(0001)-oriented α-Al2O3 with its surface hydroxylated to 15.3 bridging OH per nm², surface Al atom (bonded to 5 O; 1.4 Å below the adsorbate-free surface's top heavy atom) beside intact adsorbed MoOCl4, adsorbed at a surface density of 0.73 × 10¹⁴ per cm² / HSE06 ΔSCF on r2SCAN+rVV10 geometries (remark: its lab check passed, but had no case like this; a bond of the surface opens) / core-level Al 2p3/2 binding-energy shift (relative to the substrate's own line) 0.48 eV
4H-SiC(0001), with one OH on each top Si atom, intact adsorbed AlEt3, coverage 1.02 per nm² / r2SCAN on r2SCAN+rVV10 geometries (remark: an idealized termination) / shift of the vacuum level by the adsorbate (relative to the adsorbate-free surface) 0.68 eV
substrate-free Hf0.5Zr0.5O2 film 8 cation layers thick, cut parallel to the (100) plane of the tetragonal P42/nmc crystal, indexing cell: 3.6 × 3.6 × 5.2 Å, cation order: alternating Hf/Zr planes, biaxial strain: +3%, adsorbates: none / one-shot HSE06 on r2SCAN+rVV10 orbitals and geometries (remark: not checked against measurements; it may have no barrier to the lower form; only metastable) / surface energy (mean of both faces, relative to the equally strained crystal) 1.6 J/m2 / energy relative to the bulk monoclinic (P21/c) phase without strain 643.2 meV per cation
CCHC on the (10-15) surface of ruthenium / RPBE//rev-vdW-DF2 (remark: the same calculation in rev-vdW-DF2 missed its lab check) / formation energy (against CH4(g) and H2(g)) 4.17 eV